compound & space group & functional & remark & result \\
\hline
trigonal YScTeO₆ & P3̄1c, No. 163 & r2SCAN & - & phonon cutoff frequency 745 cm⁻¹; frequency of the highest longitudinal optical (LO) mode at the Γ point 745 cm⁻¹; average phonon frequency ⟨ω⟩ 381 cm⁻¹; Debye characteristic temperature from the first moment of the phonon spectrum 732 K; max. phononic bandgap width 28 cm⁻¹; E_ZPE 70.9 meV atom⁻¹ \\
hexagonal LaF₃ & P6₃cm, No. 185 & r2SCAN & signs depend on the cell's orientation & Pockels coefficient r33 -0.50 pm/V; Pockels coefficient r51 -0.38 pm/V; Pockels coefficient r13 -0.26 pm/V \\